Calculated properties

| crystal | symmetry | system | method | minimum Mo–Mo distance at maximum stress among atoms that are neighbors in the unstrained crystal [Å] | longest Mo–Mo bond length at peak stress (bonds as defined in the unstrained crystal) [Å] |
|---|---|---|---|---|---|
| cubic molybdenum (Mo) | No. 229 | under a constant hydrostatic pressure of 8 GPa, in tension along [100], other stresses relaxed, stress and strain counted from the hydrostatic state | r²SCAN | 2.76 | 3.51 |